A carbon-for-oxygen substitution in Zr$_{6}$NO in R32 (1 of 4 replaced) was studied in DFT (LDA), where its electronic DOS in a window of about ±0.4 eV centered on the Fermi energy equals 0.784 states/eV per atom.
Al$_{4}$Cu$_{2}$Ag in Fmm2 was studied in hybrid DFT (HSE06), where its electronic DOS in a window of about ±0.4 eV centered on the Fermi energy equals 0.300 states/eV per atom.
Within DFT (r2SCAN), a neutral As vacancy (next to 6 Hf) in Hf3VC2As2 in P3m1 (32-atom cell) is found to have an electronic DOS in a window of about ±0.4 eV centered on the Fermi energy of 0.399 states/eV per atom.
Sr3Sn4Sb in I4/mcm was studied in SCAN+rVV10, where its electronic DOS in a window of about ±0.4 eV centered on the Fermi energy equals 0.470 states/eV per atom.
Within DFT (PBEsol), a neutral silver monovacancy (site 1 of 3) in Ag$_{3}$PdLa$_{4}$ in Pmm2 (simulation box of 32 atoms) is found to have an electronic DOS in a window of about ±0.4 eV centered on the Fermi energy of 1.040 states/eV per atom.
A neutral nitrogen monovacancy (next to 2 Hf and 4 Zr) in ZrHfCN in P4mm (simulation box of 48 atoms) was studied in hybrid DFT (HSE06), where its electronic DOS in a window of about ±0.4 eV centered on the Fermi energy equals 0.184 states/eV per atom.
Ga$_{2}$NiCo$_{2}$IrFe$_{2}$ in P$\bar{4}$m2 was studied in DFT (PBEsol), where its electronic DOS in a window of about ±0.4 eV centered on the Fermi energy equals 0.691 states/eV per atom, its electron spin polarization in an energy window around E$_{F}$ equals -43.03 % and its maximum spin magnetic moment on a single atom equals 2.802 μ_B.
Within DFT (r2SCAN), In$_{3}$Pt$_{7}$ in P$\bar{1}$ is found to have an electronic DOS in a window of about ±0.4 eV centered on the Fermi energy of 0.502 states/eV per atom.
As substituting for N in Ti4SnSiN2 in P-6m2 (1 in 8) was studied in hybrid DFT (HSE06), where its electronic DOS in a window of about ±0.4 eV centered on the Fermi energy equals 0.455 states/eV per atom.
V3InC2 in P63/mmc was studied in optPBE-vdW, where its electronic DOS in a window of about ±0.4 eV centered on the Fermi energy equals 0.663 states/eV per atom.
Within DFT (PBEsol), neutral antisite tantalum on the niobium sublattice (site 2 of 7) in Nb$_{15}$Ta in Cmmm (simulation box of 32 atoms) is found to have an electronic DOS in a window of about ±0.4 eV centered on the Fermi energy of 1.396 states/eV per atom.
Within DFT (r2SCAN), Ni$_{3}$RuTi$_{4}$Si$_{4}$ in Pm is found to have an electronic DOS in a window of about ±0.4 eV centered on the Fermi energy of 0.647 states/eV per atom.
Within r2SCAN+SOC, a lanthanum-for-yttrium substitution in NiZnYGe$_{2}$ in I$\bar{4}$m2 (1 of 5 replaced) is found to have an electronic DOS in a window of about ±0.4 eV centered on the Fermi energy of 0.252 states/eV per atom.
In substituting for Sn in MgMnSn in P4/nmm (1 in 8) was studied in r2SCAN+rVV10, where its electronic DOS in a window of about ±0.4 eV centered on the Fermi energy equals 0.440 states/eV per atom, its electron spin polarization in an energy window around E$_{F}$ equals -27.07 %, its total magnetic moment per cell equals 30.78 μ_B and its maximum spin magnetic moment on a single atom equals 4.051 μ_B.
Within DFT (PBEsol), a neutral Sc-on-Si antisite in Sc6Si2Te3Se in P-1 (36-atom cell) is found to have an electronic DOS in a window of about ±0.4 eV centered on the Fermi energy of 0.534 states/eV per atom.
Within DFT (r2SCAN), a neutral arsenic monovacancy (site 1 of 2) in La$_{8}$As$_{4}$PSe$_{3}$ in R$\bar{3}$m (simulation box of 32 atoms) is found to have an electronic DOS in a window of about ±0.4 eV centered on the Fermi energy of 0.461 states/eV per atom.
Within hybrid DFT (HSE06), Al$_{9}$NbTi$_{2}$ in Immm is found to have an electronic DOS in a window of about ±0.4 eV centered on the Fermi energy of 0.282 states/eV per atom.
Within hybrid DFT (HSE06), an aluminum-for-indium substitution (site 2 of 3) in In$_{3}$B$_{3}$P$_{5}$As in P3m1 (1 of 9 replaced) is found to have an electronic DOS in a window of about ±0.4 eV centered on the Fermi energy of 0.028 states/eV per atom.
Ga substituting for Sn in La3Pd2NiSn3 in P31m (1 in 9) was studied in N12, where its electronic DOS in a window of about ±0.4 eV centered on the Fermi energy equals 0.483 states/eV per atom.
Within SOGGA11, a neutral V vacancy (14-fold site) in V5B2Ge in I4/mcm (32-atom cell) is found to have an electronic DOS in a window of about ±0.4 eV centered on the Fermi energy of 0.545 states/eV per atom.
In$_{3}$AsSb$_{2}$ in Cm was studied in hybrid DFT (HSE06), where its electronic DOS in a window of about ±0.4 eV centered on the Fermi energy equals 0.293 states/eV per atom.
Within hybrid DFT (HSE06), Ni$_{3}$Pd$_{3}$GeSi$_{2}$ in P31m is found to have an electronic DOS in a window of about ±0.4 eV centered on the Fermi energy of 0.190 states/eV per atom.
Within r2SCAN+D3(BJ)-ATM, a chlorine-for-oxygen substitution (next to 2 Bi) in Bi$_{4}$BaO$_{6}$Br$_{2}$ in I4/mmm (1 of 12 replaced) (remark: doubtful) is found to have an electronic DOS in a window of about ±0.4 eV centered on the Fermi energy of 0.085 states/eV per atom.
Within hybrid DFT (HSE06), neutral antisite zirconium on the yttrium sublattice (6-fold site) in Zr$_{2}$Y$_{3}$N$_{4}$ in P$\bar{3}$m1 (simulation box of 36 atoms) is found to have an electronic DOS in a window of about ±0.4 eV centered on the Fermi energy of 0.300 states/eV per atom.